HSE06 gives a Cd_Ga-V_N pair in wurtzite GaN [P6_3mc, no. 186] (charge +1, spin 1/2, about Cs symmetry, nucleus: Cd with 3 N at 2.17 to 2.18 Å, part of the defect and with the most spin) (remark: this charge is never the stable one; the isotropic part lacks core polarization) an A_iso(¹¹¹Cd) of -401 MHz and an anisotropic ¹¹¹Cd hyperfine coupling constant b (A∥ = a + 2b) of -55.7 MHz.